Task: estimate the Boltzmann equation in r2SCAN+U result for Ca3Cu2O5 (space group Immm) (remark: without scattering by spins).
Answer: ratio of the best direction's lattice thermal conductivity to the worst's at 300 K by the Boltzmann equation in r2SCAN+U 1.44, lattice thermal conductivity in its worst direction at 300 K by the Boltzmann equation in r2SCAN+U 6.01 W/(m K) and mean lattice thermal conductivity in r2SCAN+U at 300 K 7.38 W/(m K)

Q: What does full matrix elements in PBEsol, on HSE06's bands give for SmBiO3 (space group R-3) (carriers: electrons)?
A: The electron mobility from full matrix elements is 44 cm²/(V s).

Q: What does r2SCAN+U give for BaSrCu12O8 (space group P3_121)?
A: The formation energy is -0.98 eV/atom.

Task: estimate the time-dependent LDA result for Re2IrB6 (space group Cmcm).
Answer: main peak of electron energy loss by TDDFT 28.1 eV

Task: estimate the DFT-HSE06 result for PtSn3Se4S4 (space group P-3m1).
Answer: theoretical band gap 0.75 eV

Q: What does DFT-r2SCAN give for Li3In7 (space group P63mc)?
A: The density is 5.93 g/cm³, the energy above competing phases is 95 meV/atom, the cohesive energy is 2.30 eV/atom and the states at Fermi level is 0.40 per eV per atom.

Task: estimate the DFT-r2SCAN result for indium monoxide (space group P6_3/mmc).
Answer: density 6.59 g/cm³, energy above competing phases 97 meV/atom and states at Fermi level 0.03 per eV per atom

Q: What does rev-vdW-DF2 give for TaSe (space group R-3m)?
A: The net magnetic moment is 0.00 μB/atom.

Task: estimate the r2SCAN+rVV10 result for IrPdIn2 (space group Fm-3m).
Answer: net magnetic moment 0.00 μB/atom

Q: What does DFT-PBEsol give for the (0001) surface of Sc2NbMo2C4H (space group R-3m)?
A: The surface energy is 0.82 J/m2.

Q: What does r2SCAN+U give for LaCuO3 (space group Ibca)?
A: The bulk modulus is 101 GPa.

Task: estimate the a photodiode's simulation (drift-diffusion, with HSE06's gap and AMSET on r2SCAN's bands) result for ordered CdSe0.25S0.75 (space group P-4m2) (wavelength: 405, thickness: 500, diameter: 20, bias: 1.2, gap: HSE06, bands: semilocal).
Answer: photodiode bandwidth 34.90 GHz, quantum efficiency at 405 nm 99 %, bandwidth-efficiency product 34.56 GHz and saturation current density 5777.7 A/cm²

Q: What does DFT-HSE06 give for SnGe4Si3 (space group I-42m)?
A: The volume is 22.9 Å³/atom.

Q: What does DFT-r2SCAN give for Cs2Sc(HPO3)2F (space group P-3m1)?
A: The net magnetic moment is 0.00 μB/atom.

Q: What does r2SCANh give for Cs4TlZr7Ti4Nb7O42 (space group P1) (remark: without LO-TO splitting)?
A: The highest zone-center phonon frequency is 948 cm-1.

Task: estimate the DFT-r2SCAN result for Cu5NiGa2S8 (space group P-42m).
Answer: volume 17.9 Å³/atom